Calculated properties

Crystal; Symmetry; System; Method; Remark; Workfunction [eV]
(11-20)-oriented TaMoN surface; R3m, no. 160; 4.4 Å slab; HSE06; -; 3.65
(001)-oriented HfGe surface; Fm-3m, no. 225; 21.5 Å slab; r2SCAN+SOC; -; 4.42
Ag4Cu; -; slab model of the (001) surface, thickness ≈ 11 Å, indexed as {103} in the underlying tetragonal cell, Zn substituted for the outermost Ag; r²SCAN; -; 4.15
(100)-oriented FeCoPt surface; I4mm, no. 107; 6.7 Å slab; HSE06; -; 4.25
YNi4GaAl2; R-3m; (10-10) surface, 4.6 Å film; r2SCAN+rVV10; -; 4.06
ThSe; Pm-3m; (110) surface, 5.1 Å film; r²SCAN; -; 2.47
(001)-oriented Ir2Pt surface; Cmcm, no. 63; 9.6 Å slab; PBEsol; -; 5.72
(110)-oriented ordered PbS0.5Se0.5 surface; I41/amd, no. 141; 6.4 Å slab; HSE06; doubtful; 4.42
(001)-oriented Ti2BN surface; Cmcm, no. 63; 7.5 Å slab; PBEsol; -; 3.51
(110)-oriented LaYAuZn surface; P4mm, no. 99; 7.7 Å slab; SCAN+rVV10; -; 3.32
(110)-oriented Ta4MoCr surface; P4/mmm, no. 123; 4.5 Å slab; PBEsol; -; 4.61
(100)-oriented TiRuAgAl surface; I-4m2, no. 119; 7.5 Å slab; BEEF-vdW; -; 4.33